Calculated properties

C₆H₇FO₃ (P1), at p = 4 GPa / HSE06+BSE / electron–hole binding energy of the lowest direct excitonic state: 2.041 eV / 589 nm refractive index with excitonic contributions included: 1.724
CdInAlSe₄ (I4̄) / DFT-HSE06 / calculated band gap: 2.38 eV
lanthanum orthotantalate (Cmc2₁), [100] axis strained by +3%, remaining dimensions unchanged / DFT-r2SCAN / electron effective mass m*: 1.29 mₑ
Li7Cu (Fmmm), on the lattice of Au7Cu / HSE12 / calculated band gap: 0.00 eV